DFT results

formula & theory & remark & density [g/cm³] & Young's modulus [GPa] & mean coordination of the cations & mean bond length [Å] & formation energy [eV/atom] \\
\hline
melt-quenched amorphous Zn29.6Sn8.4Ga6.2O55.8 & r2SCAN+rVV10 & a learned potential made the glass & 5.808 & 98.5 & 4.65 & 1.999 & -1.67 \\